First-principles data

We ran BEEF-vdW on BaCaGa (space group P4/nmm, No. 129) and found that its average DOS within approximately ±0.4 eV of the Fermi level is 1.295 states/eV per atom. When the point defect Vac_Si^{×} (site 2 of 2) in LaThPt4Si4 (space group C2/m, No. 12) (30-atom cell) is calculated with HSE06 hybrid DFT, the average DOS within approximately ±0.4 eV of the Fermi level is 0.398 states/eV per atom. When Fe substituting for Pb (site 2 of 2) in PtNiPb2O6 (space group R3) (1 in 6) is calculated with BEEF-vdW (remark: not the ground state), the average DOS within approximately ±0.4 eV of the Fermi level is 0.344 states/eV per atom, the spin polarization ratio near the Fermi energy is -21.73 %, the total magnetic moment per cell is 10.21 μB and the largest single-site spin moment (m_max) is 3.875 μB. We ran optB88-vdW on Ta substituting for Nb in Hf3NbMo2N6 (space group R3) (1 in 4) and found that its average DOS within approximately ±0.4 eV of the Fermi level is 0.288 states/eV per atom. When ZrPdAs (space group P31m) is calculated with rVV10 (remark: doubtful: the average over energy may be far from the value at the Fermi level itself, and can even change the other way), the average DOS within approximately ±0.4 eV of the Fermi level is 0.595 states/eV per atom. We ran rev-vdW-DF2 on the point defect Ta_Nb (site 2 of 4) in NbGeC2 (space group P3m1, No. 156) (25% Ta) and found that its average DOS within approximately ±0.4 eV of the Fermi level is 0.321 states/eV per atom. When AlB2-type YB2 is calculated with HSE06 hybrid DFT, the average DOS within approximately ±0.4 eV of the Fermi level is 0.242 states/eV per atom. When a neutral Mo vacancy (site 3 of 5) in WMo11 (space group Immm) (24-atom cell) is calculated with DFT-LDA, the average DOS within approximately ±0.4 eV of the Fermi level is 0.703 states/eV per atom.